First-principles data

At the B3LYP-D4/C-PCM level, acid hydrolysis of the Si–O bond in the SiGe cluster model Si(GeH₃)₃-OH by aqueous H₃O⁺ (3 additional explicit water molecules, 1 M etchant, associative mechanism) (remark: this method missed its lab check; probably too high, as the hydronium must stay beside the bond) shows a ΔG(lower → upper point) at T = 25 °C using the barrier-determining pair from ωB97M-V of 71.1 kJ mol⁻¹.

According to TASK, an O vacancy with added Cl near the interface of orthorhombic Hf0.5Zr0.5O2(100) on amorphous Al2O3 (0.0 Å into the amorphous Al2O3 from interface 1) (remark: one site in one model; a metastable level in HSE06; the same calculation in HSE06 missed its lab check) has an ε(+1/0) − E_VBM (orthorhombic Hf₀.₅Zr₀.₅O₂) of 5.16 eV and an ε(0/-1) − E_VBM (orthorhombic Hf₀.₅Zr₀.₅O₂) of 4.52 eV.

At the HSE06 on r2SCAN geometries level, Cr interstitial in hydrogenated amorphous silicon nitride (a-SiN:H, 20 at.% H) (averaged over the lowest-energy site in each cell) (remark: not checked against measurements; the glass is a bond-switching model; the guest binds to a flaw of the glass in some cells) shows a (3+/2+) CTL above the VBM of 0.09 eV and a (2+/0) CTL above the VBM of 2.20 eV.

According to LC-ωPBE-D3(BJ)/SMD//B3LYP-D4, water attack on B(OH)₂–OSi(OH)₃ with B–O bond rupture in the aqueous phase (molecular model of borosilicate glass) (microsolvated by 6 additional waters, in pure water, associative channel) (remark: this method missed its lab check) has a ΔG(separated reactants → reactant complex) at 25 °C of 9.0 kJ mol⁻¹, a Gibbs free energy of the first transition state (B-O bond formation) relative to the separated reactants at 25 °C of 38.5 kJ mol⁻¹, a free energy of intermediate 1 (adduct) at 25 °C with respect to the separated reactants of 25.6 kJ mol⁻¹, a ΔG(IM2) relative to isolated reactants (adduct, T = 25 °C) of 27.5 kJ mol⁻¹, a G_rel of the 3rd TS (H transfer, T = 25 °C, zero at separated reactants) of 37.5 kJ mol⁻¹ and a relative free energy ΔG of the adduct INT3 at 25 °C with the separated reactants as reference of 37.5 kJ mol⁻¹.

At the DD-PBE0 + transition-state theory with r2SCAN prefactors level, hydrogen interstitial (H_i) in amorphous InGaZnO₄ (168-atom supercell, sample 7) (remark: a learned potential made the glass; the activation energy is too high, to judge by measurements) shows an Arrhenius activation energy of the defect diffusivity (q = +1, 100–400 °C) of 1.04 eV and a lg(D_0 / cm² s⁻¹), charge state +1, Arrhenius fit over 100–400 °C of -2.2.

At the r2SCAN level, C replacing O neighboring Y replacing Hf in m-HfO₂ (charge +2, at a 3-fold site of O, C1 symmetry, local vibrational mode: the 2nd highest of 2, mainly a stretch of O-C) (remark: its lab check passed, but had no case like this) shows a harmonic vibrational wavenumber of 897 cm⁻¹, a harmonic wavenumber ν̃ with the defect's carbon-12 atom replaced by carbon-13 of 876 cm⁻¹ and a harmonic LVM frequency with one ¹⁶O located 1.43 Å from the defect C replaced by ¹⁸O of 883 cm⁻¹.

According to CCSD(T)//ωB97X-D3(BJ), the polar dissociation of an isolated ReOF₅ molecule to ReOF₄⁺ and F⁻ by electron impact (remark: not checked against measurements; some of this molecule's thresholds have a large triples correction) has a 0 K thermochemical limit for the reaction of 9.95 eV.

At the r2SCAN level, an N vacancy close to the Si₃N₄/Al₀.₂₅Ga₀.₇₅N interface for the two polar orientations of Al₀.₂₅Ga₀.₇₅N (5.9 Å into the Al0.25Ga0.75N from interface 2, the N face, (000-1), of Al0.25Ga0.75N against Si3N4, at a site bonded to 2 Al + 2 Ga, Fermi level at the VBM of Al0.25Ga0.75N, against N2 molecules) (remark: one site in one model; not checked against measurements) shows an E^f (q = +1) of 2.42 eV, an E^f (q = 0) of 5.15 eV and an E^f (q = -1) of 8.21 eV.